Calculated properties

HSE06 predicts that the (010) surface of Cd3ZnS3Se in Cm (8.1 Å film) has a calculated bandgap of 2.87 eV.
r2SCAN+rVV10 predicts that P substituting for O (2-fold site) in NaCdVO4 in Cmcm (1 in 16) (remark: doubtful: it includes the strain energy of another functional's geometry) has a substitutional energy of 5.47 eV.